Calculated properties

Within r2SCAN ΔSCF on r2SCAN+rVV10 geometries, an F atom (bonded to 2 Hf of the surface) of reacted F2 (split into 2 × F (on Hf)) on clean monoclinic HfO2(001) slab (surface coverage 0.95 nm⁻²) (remark: its lab check passed, but had no case like this; the surface is metastable, as it has a lower form; other products may be lower) is found to have a F 1s binding energy (referenced to the vacuum level of the adsorbate-free surface, calibrated to one measured line) of 691.08 eV.